r2SCAN run on diffusion of the pair of substitutional Cu and a vacancy on Si sites in bulk MnP-type NiSi (remark: not checked against measurements) finished: E_m = 1.12 eV
RPBE on r²SCAN geometries run on cubic ruthenium monosilicide (RuSi) (space group Pm-3m, cubic), migration of the Pt interstitial (remark: not checked against measurements) finished: migration energy for three-dimensional diffusion = 0.50 eV, formation energy of the highest transition state for Pt migration, referenced to bulk Pt = 7.57 eV, energy cost of the true interstitial over the most stable form, where it replaces a host atom on its site = 0.29 eV, migration barrier for purely interstitial diffusion, without occupying a host lattice site = 0.21 eV
RPBE on r²SCAN geometries run on cubic tantalum(IV) carbide (TaC) (space group Fm-3m, cubic), vacancy-assisted Na migration, Ta-site substitutional–vacancy pair, vacancy also on the Ta site (remark: not checked against measurements; activation energies built on it missed their lab check) finished: migration energy for three-dimensional diffusion = 5.14 eV, peak energy of the highest impurity–vacancy exchange step, measured from the most strongly bound impurity–vacancy pair = 3.00 eV
r2SCAN run on cubic rhodium aluminide (RhAl) (space group Pm-3m, cubic), vacancy-assisted Sb migration, from substitutional Sb on the Rh sublattice plus an Rh vacancy, the most stable pair having Sb on an Al site (remark: not checked against measurements; an upper bound; activation energies built on it missed their lab check) finished: migration energy for three-dimensional diffusion = 3.53 eV, peak energy of the highest impurity–vacancy exchange step, measured from the most strongly bound impurity–vacancy pair = 0.86 eV
RPBE on r²SCAN geometries run on cubic gold dialuminide (AuAl2) (space group Fm-3m, cubic), vacancy-assisted Pd migration, Al-site substitutional–vacancy pair, vacancy also on the Al site (remark: not checked against measurements; activation energies built on it missed their lab check) finished: migration energy for three-dimensional diffusion = 1.08 eV, peak energy of the highest impurity–vacancy exchange step, measured from the most strongly bound impurity–vacancy pair = 1.08 eV
r2SCAN run on orthorhombic titanium disilicide (TiSi2) (space group Cmcm, orthorhombic), vacancy-assisted Ga migration, replacing silicon, paired with a silicon vacancy, with a < c < b (remark: not checked against measurements; activation energies built on it missed their lab check) finished: energy barrier for migration parallel to [100] = 0.87 eV, upper-bound migration barrier for diffusion in the (010) plane = 0.88 eV, upper limit on the migration energy for diffusion in all three dimensions = 1.92 eV, peak energy of the highest impurity–vacancy exchange step, measured from the most strongly bound impurity–vacancy pair = 0.61 eV
RPBE on r²SCAN geometries run on hexagonal pentatitanium trisilicide (Ti5Si3) (space group P63/mcm, hexagonal), migration of the Cr interstitial (remark: not checked against measurements; too small to resolve in some methods) finished: energy barrier for migration parallel to [001] = 0.12 eV, migration energy for three-dimensional diffusion = 1.94 eV
optB86b-vdW on r²SCAN geometries run on tetragonal Ru2Al3 (space group I4/mmm, tetragonal), vacancy-assisted Pd migration, Ru-site substitutional–vacancy pair, vacancy also on the Ru site (remark: not checked against measurements; an upper bound; activation energies built on it missed their lab check) finished: in-plane migration barrier, (001) plane = 3.20 eV, upper limit on the migration energy for diffusion in all three dimensions = 6.44 eV, peak energy of the highest impurity–vacancy exchange step, measured from the most strongly bound impurity–vacancy pair = 2.47 eV